DFT results

At the transition-state theory on r²SCAN+rVV10 level, the reaction Ge2H6(g) + H* → GeH3* + GeH4(g) (exchange with a surface group; the two bonds swap partners) at a surface Si atom on H-terminated Si(001)-(2×1) under −3.0% in-plane strain (periodic surface cell, 2.22 nm²) (remark: not checked against measurements; a lower path may exist) shows a log10 of the reaction rate per free site in s⁻¹ from the gas at 1 Torr and 400 °C of -16.1, a log10 of the reaction rate per free site in s⁻¹ from the gas at 1 Torr and 600 °C of -11.7, a log10 of the reaction rate per free site in s⁻¹ from the gas at 1 Torr and 800 °C of -8.9, a log10 of the reaction rate per free site in s⁻¹ from the gas at 1 Torr and 1000 °C of -7.0, a base-10 logarithm of the rate constant (s⁻¹) at 400 °C, with the adsorbed state as the initial state of -7.0 and a base-10 logarithm of the rate constant (s⁻¹) at 600 °C, with the adsorbed state as the initial state of -2.3.
According to transition-state theory on RPBE//r²SCAN+rVV10, the etch step (*O)2SiF2 + H2O(g) → (*O)SiF2(OH) + *OH (H2O breaking the Si-O back bond) on amorphous SiO2 with 4.1 OH per nm² (at a site where one Si atom starts bonded to F at 1.58, F at 1.58, O at 1.59, O at 1.61 Å, 1.45 nm² cell) (remark: r2SCAN+rVV10 missed its lab check on barriers; one patch of a glass that a learned potential made; one site of one small amorphous model; the reference surface relaxed to a lower form; the surface is metastable, as it has a lower form) has a log10 of the reaction rate per free site (s⁻¹) from the gas at 1 Torr and 25 °C of -14.1, a log10 of the reaction rate per free site (s⁻¹) from the gas at 1 Torr and 250 °C of -7.3 and a log10 of the reaction rate per free site (s⁻¹) from the gas at 1 Torr and 600 °C of -3.5.